Calculated properties

r²SCAN+rVV10 predicts that AgKO2 (Pmmm, #47) has a bulk modulus B of 60 GPa.